We ran v2-sregTM on Nb4S3Se5 in P3m1, trigonal (uniaxial strain ∥ [1-100]: -2.4%) and found that its calculated Eg is 0.0 eV.